Computed values

According to DFT-PBEsol, molybdenum diffusion along the Σ=5 (001) twist boundary of face-centred cubic Rh (remark: the same calculation in r2SCAN missed its lab check) has an Em(Mo_Rh–V_Rh) along [310] of 0.89 eV, an Em(Mo_Rh–V_Rh) along [-130] of 0.95 eV, an Em^[310] (Mo interstitial/interstitialcy) of 0.84 eV and an Em^[-130] (Mo interstitial/interstitialcy) of 0.84 eV.